DFT results

We ran LDA on ZnHg<sub>2</sub>S<sub>2</sub>Se [C2] and found that its energy of formation is -0.39 eV/atom.
We ran PBEsol on titanium iron silicide (TiFe<sub>2</sub>Si) [Fm-3m] and found that its Poisson's ratio (Hill average) is 0.241, its longitudinal speed of sound in a polycrystal is 8.155 km/s, its transverse speed of sound in a polycrystal is 4.766 km/s and its elastic Debye temperature is 702.5 K.
When Hg<sub>6</sub>S<sub>2</sub>SeTe<sub>3</sub> [P3m1] is calculated with PBEsol, the energy of formation is -0.12 eV/atom.
We ran PBEsol+D3 on Zn8S6TeSe [Pm] and found that its calculated smallest direct gap is 0.648 eV.